{"compound": "ZnPdMg4(100) surface", "space_group": "No. 12", "system": "film 20.2 angstroms in thickness", "method": "PBE", "surface energy [J/m²]": 0.74}
{"compound": "chalcopyrite-type CuPN2", "method": "LDA", "formation enthalpy [eV per atom]": -0.45}
{"compound": "Hf3SeS5", "space_group": "No. 157", "method": "PET-OMat-S+D3(BJ) (machine-learned potential)", "bulk modulus B [GPa]": 37}
{"compound": "YLuCl6", "space_group": "C2", "system": "sheet, 1 layer", "method": "r2SCAN+D3(BJ)-ATM", "ionization energy [eV]": 8.69}
{"compound": "Mg3SSeTe(100) surface", "space_group": "No. 44", "system": "film 6.4 angstroms in thickness", "method": "HSE06", "calculated lowest direct bandgap [eV]": 2.981}
{"compound": "CdCl2-type CoCl2", "space_group": "No. 166", "system": "sheet, 2 layers thick", "method": "rev-vdW-DF2", "cleaving energy [J/m²]": 0.24}
{"compound": "alpha-cristobalite SiO2(100) surface", "space_group": "No. 92", "system": "film 10.2 angstroms in thickness", "method": "HSE06@PBE", "electron affinity [eV]": 4.27, "lab value": "SiO2 (phase not stated): electron affinity = 0.9 eV"}
{"compound": "ZnCd2MgTe3S", "space_group": "No. 1", "method": "LDA", "remark": "doubtful: it includes the strain energy of another functional's geometry", "mixing energy relative to MgCd2ZnTe4 and MgCd2ZnS4 in the I-4 structure [meV per atom]": 20.45}